Y6RuGa2 (space group P-62m)
functional: GGA-PBEsol
c33: 85.11 GPa
c44: 31.23 GPa
Poisson's ratio νH in the Hill approximation: 0.349
longitudinal wave speed cL in a polycrystal: 4.014 km/s
vt (polycrystal): 1.931 km/s
ΘD (elastic): 222.1 K

TiVInC (space group P63mc)
functional: GGA-PBEsol
c33: 263.1 GPa
c44: 105.0 GPa
Poisson's ratio νH in the Hill approximation: 0.227
longitudinal wave speed cL in a polycrystal: 6.278 km/s
vt (polycrystal): 3.733 km/s
ΘD (elastic): 513.1 K

CaRuO3 (space group P6322)
functional: r²SCAN
c33: 382.1 GPa
c44: 56.63 GPa
Poisson's ratio νH in the Hill approximation: 0.297
longitudinal wave speed cL in a polycrystal: 6.402 km/s
vt (polycrystal): 3.439 km/s
ΘD (elastic): 482.8 K
experiment: CaRuO3 (Pnma): Debye temperature 370 K (calorimetric, from low-temperature T^3 term, 3 to 10 K)

SrNi2Ga2 (space group P4/nmm)
functional: GGA-PBEsol
c33: 113.6 GPa
c44: 32.96 GPa
Poisson's ratio νH in the Hill approximation: 0.362
longitudinal wave speed cL in a polycrystal: 4.324 km/s
vt (polycrystal): 2.008 km/s
ΘD (elastic): 260.8 K

ZrNiSi (space group P63mc)
functional: GGA-PBEsol
c33: 237.6 GPa
c44: 119.3 GPa
Poisson's ratio νH in the Hill approximation: 0.256
longitudinal wave speed cL in a polycrystal: 6.725 km/s
vt (polycrystal): 3.849 km/s
ΘD (elastic): 517.2 K

Nb4VIr5 (space group P4/mmm)
functional: GGA-PBEsol
c33: 452.6 GPa
c44: 150.7 GPa
Poisson's ratio νH in the Hill approximation: 0.315
longitudinal wave speed cL in a polycrystal: 5.412 km/s
vt (polycrystal): 2.814 km/s
ΘD (elastic): 379.1 K

VCo2Ga3 (space group P4/mmm)
functional: r²SCAN
c33: 227.9 GPa
c44: 130.4 GPa
Poisson's ratio νH in the Hill approximation: 0.296
longitudinal wave speed cL in a polycrystal: 5.948 km/s
vt (polycrystal): 3.200 km/s
ΘD (elastic): 461.1 K

MgIrGe (space group P4/nmm)
functional: GGA-PBEsol
c33: 194.2 GPa
c44: 24.90 GPa
Poisson's ratio νH in the Hill approximation: 0.320
longitudinal wave speed cL in a polycrystal: 4.385 km/s
vt (polycrystal): 2.258 km/s
ΘD (elastic): 292.7 K

V8Ga2C3N3 (space group P-3m1)
functional: GGA-PBEsol
c33: 401.2 GPa
c44: 160.3 GPa
Poisson's ratio νH in the Hill approximation: 0.240

Mg3LaAl8 (space group P3m1)
functional: HSE
c33: 122.8 GPa
c44: 34.43 GPa
Poisson's ratio νH in the Hill approximation: 0.280

Mg3Y3PtSi2 (space group P-62m)
functional: GGA-PBEsol
c33: 130.5 GPa
c44: 75.70 GPa
Poisson's ratio νH in the Hill approximation: 0.227
longitudinal wave speed cL in a polycrystal: 5.444 km/s
vt (polycrystal): 3.233 km/s
ΘD (elastic): 387.6 K

Pd8In (space group I4/mmm)
functional: r²SCAN
c33: 208.9 GPa
c44: 75.03 GPa
Poisson's ratio νH in the Hill approximation: 0.376
longitudinal wave speed cL in a polycrystal: 4.534 km/s
vt (polycrystal): 2.023 km/s
ΘD (elastic): 273.5 K